First-principles data

| Compound | Symmetry | Theory | Elastic Debye temperature [K] |
|---|---|---|---|
| MgGa$_2$SnN$_4$ | I$\bar{4}$2m | DFT-HSE06 | 559.6 |